DFT results

* wurtzite GaN (P63mc), Cd on Ga's site next to Mg on Ga's site, net spin 2 μB at charge 0 and 1 μB at charge -1: r2SCAN (remark: such values missed their lab check) relaxation energy (charge 0, from the geometry of charge -1) 0.17 eV, Huang Rhys factor (charge 0, from the geometry of charge -1) 2.5, effective phonon energy (charge 0, along the 0/-1 configuration coordinate) 26 meV, relaxation energy (charge -1, from the geometry of charge 0) 0.18 eV, Huang Rhys factor (charge -1, from the geometry of charge 0) 2.7, effective phonon energy (charge -1, along the 0/-1 configuration coordinate) 32 meV
* α-quartz SiO$_{2}$ (#154), Ge$_\text{Si}$-Zr$_\text{Si}$ associate, spin-polarized, total moment 0 μB at charge state 0 and 1 μB at charge state -1: HISS (remark: the same atoms are lower as another defect; the pair isn't bound at some charges; such values missed their lab check) relaxation energy (charge 0, from the geometry of charge -1) 3.41 eV